Calculated properties

Q: What does HSE give for substitutional titanium on the scandium site in rhombohedral Sc2C3N6 (R-3c) (1 of 8 replaced)?
A: The theoretical E_LUMO − E_HOMO is 2.634 eV, the cell spin magnetic moment is 1 μ_B and the largest local magnetic moment (spin contribution) is 0.893 μ_B.

Task: estimate the AM05 result for substitutional manganese on the ruthenium site in TiSi2-type RuAl2 (25% Mn doping) (remark: doubtful: the moment doesn't fit the electron count, so bands are partly filled on this k-mesh).
Answer: theoretical E_LUMO − E_HOMO 0.000 eV

Q: What does r²SCAN give for Ga substituting for Sn in Li2SnGeS4 (Cm) (1 in 4)?
A: The theoretical E_LUMO − E_HOMO is 0.000 eV.

Task: estimate the HSE result for substitutional antimony on the tellurium site in chalcopyrite silver indium ditelluride (1 of 16 replaced).
Answer: theoretical E_LUMO − E_HOMO 0.341 eV, cell spin magnetic moment 1 μ_B and largest local magnetic moment (spin contribution) 0.328 μ_B

Task: estimate the HSE result for substitutional silicon on the aluminum site (site 2 of 2) in trigonal InGaAlSb3 (P3m1) (25% Si doping) (remark: doubtful: the moment doesn't fit the electron count, so bands are partly filled on this k-mesh).
Answer: theoretical E_LUMO − E_HOMO 0.000 eV, cell spin magnetic moment 0.778 μ_B and largest local magnetic moment (spin contribution) 0.156 μ_B

Task: estimate the r2SCAN+SOC result for tetragonal Zr4CoAg (P4/mcc).
Answer: theoretical E_LUMO − E_HOMO 0.000 eV

Q: What does GGA-PBEsol give for substitutional germanium on the gallium site in chalcopyrite copper gallium ditelluride (12.5% Ge doping)?
A: The theoretical E_LUMO − E_HOMO is 0.000 eV.

Task: estimate the HSE06+D3(BJ) result for a neutral single vacancy in trigonal As (arsenic) (P-3m1) (supercell of 36 atoms).
Answer: theoretical E_LUMO − E_HOMO 0.000 eV